Calculations on Mg2Hg4SeS5 [Cm] with ωB97X (remark: doubtful: it includes the strain energy of another functional's geometry) yield a mixing energy relative to MgHg$_2$S$_3$ and MgHg$_2$Se$_3$ in the Cmc21 structure of 8.480 meV per atom.